| Formula | Space group | System | Theory | Remark | Result | expt. |
|---|---|---|---|---|---|---|
| VPd2Cu | P4/mmm | - | DFT-r2SCAN | - | density of states within about 0.2 eV of the Fermi level 0.861 states/eV per atom; mean Fermi velocity 3.436 10⁵ m/s; shear modulus (Hill average) 73.52 GPa; Young's modulus (Hill average) 195.5 GPa; elastic constant C11 304.1 GPa; elastic constant C12 120.7 GPa | - |
| CaAuPdGe2 | I-4m2 | - | HISS+SOC | - | computed band gap 0.00 eV | - |
| 4H-ZnS | P63mc | +1% uniaxial strain along [0001], other dimensions held | DFT-r2SCAN | - | computed smallest direct gap 2.682 eV | unstrained ZnS (4H, P63mc): band gap 3.85 eV |
| InPd3Mg4 | P4/mmm | - | r²SCAN+D3(BJ) | - | formation energy -0.59 eV per atom | - |
| PbGeSi4 | Cm | - | DFT (LDA) | - | volume 22.2 Å³ per atom | - |
| AuCo3Ca2 | R-3m | - | DFT (LDA) | - | volume 15.5 Å³ per atom | - |
| GaInCdSe2Te2 | C2 | - | DFT (LDA) | - | electron effective mass 0.10 electron masses | - |
| Au2Pd3V | Cmmm | - | DFT-PBEsol | not the ground state | bulk modulus 189 GPa | - |